With HSE06, we obtain for SbInF6 in R-3 (-1.5% biaxial strain in the (0001) plane) (remark: doubtful: it relaxed to a cell whose proportions differ from the given one's by over 8%) an electron effective mass of 0.54 electron masses.
Calculations on S in P3_221 (+4.5% biaxial (11-20) strain at constant perpendicular cell length) with rev-vdW-DF2 (remark: doubtful: it relaxed to a cell whose proportions differ from the given one's by over 8%) yield an electron effective mass of 0.55 electron masses.
With HSE06+D3(BJ), we obtain for C2I4O2Pt2 in C2/c (under biaxial strain of +1.6% in the (010) plane) (remark: doubtful) an electron effective mass of 1.67 electron masses.
Calculations on CO2 in Pa-3 with PBEsol yield an electron effective mass of 0.74 electron masses.
Calculations on orthorhombic Bi2Se3 with r2SCAN yield an electron effective mass of 0.30 electron masses. In the lab, Bi2Se3 (R-3m) shows an electron mass of 0.16 m_e (density-of-states, from transport, extrapolated to band edge).
Calculations on CaI3In in P2_1/m with vdW-DF3-opt1 yield an electron effective mass of 0.62 electron masses.
Calculations on keatite (O2Si) in P4_32_12 with MVS yield an electron effective mass of 0.54 electron masses. Measurements on O2Si (amorphous) find an electron mass of 0.5 m_e (film, tunnelling effective mass, thermally grown thin oxide, Fowler-Nordheim tunnelling).
With r2SCAN, we obtain for BiO3Sc in Cc (under uniaxial strain of +1.5% in the [001] direction, other dimensions fixed) an electron effective mass of 0.53 electron masses.
Calculations on Be2Se2Te3Zn3 in R3m with r2SCAN yield an electron effective mass of 0.19 electron masses.
Calculations on C6H12Se2 in P-1 (at 2 GPa) with r2SCAN+D3(BJ) yield an electron effective mass of 2.27 electron masses.
With r2SCAN+D3(BJ), we obtain for InB3N4 in Imm2 (remark: doubtful: the gap is so narrow that the bands may be inverted) an electron effective mass of 0.64 electron masses.
With LDA, we obtain for Ag3HfKTe4 in P-43m an electron effective mass of 0.42 electron masses.
Calculations on SiCl3 in R-3 (+1.5% shear strain between [1-100] and [11-20]) with HSE06+D3 (remark: doubtful) yield an electron effective mass of 1.62 electron masses.
Calculations on In2O4Sr in I4/mmm with r2SCAN+D3(BJ) yield an electron effective mass of 0.26 electron masses.
Calculations on CS14 in R-3m with r2SCAN yield an electron effective mass of 0.69 electron masses.
With PBEsol, we obtain for cubic NbO6Pb2Sc in Fm-3m an electron effective mass of 0.27 electron masses.